| Compound | Space group | Theory | Density ρ [g/cm³] | Formation energy with respect to competing phases [meV/atom] | Cohesion energy [eV atom⁻¹] |
|---|---|---|---|---|---|
| RbNbMoO6 (rubidium niobium molybdenum oxide) | R3m, No. 160 | r²SCAN | 4.85 | 116 | 5.70 |